an antiparallel bilayer of CdI2-type ZnBr2 on GaSe in AbbA BaC stacking, sites lettered from the bottom, anions in capitals, strained to a common lattice by HSE06 on r2SCAN+rVV10 geometries (remark: not checked against measurements) -> calculated energy gap 2.93 eV
NbB₂ in P6/mmm, No. 191, Hᵢ diffusion by RPBE on rescaled r2SCAN geometries (remark: not checked against measurements; the real crystal is probably full of vacancies, unlike this ideal one) -> 3D migration energy barrier E_m without zero-point correction 1.13 eV, ZPE-corrected 3D migration barrier (ZPE from r2SCAN) 1.12 eV
ceria (CeO₂), substitutional Gd impurity at the Ce site by r2SCAN -> net atomic charge of Gd from Bader analysis, defect charge state +2 2.21 e, net atomic charge of Gd from Bader analysis, defect charge state +1 2.22 e, net atomic charge of Gd from Bader analysis, defect charge state -1 2.22 e
In at the Σ5 (210)[001] symmetric tilt grain boundary in fcc Ir, one solute atom per 0.83 nm² by PBEsol (remark: only its sign in r2SCAN was checked against measurements; the fracture surfaces are metastable) -> effect of solute on work of separation, per solute atom, Rice-Wang (positive = cohesion-enhancing, negative = embrittling), ground-state solute site on either fracture surface -1.81 eV